Crystal  Space group  Case  Functional  Average DOS within approximately ±0.2 eV of the Fermi level [states/eV per atom]
WGe  P213  -1.5% uniaxial strain along [111]  LDA+SOC  0.610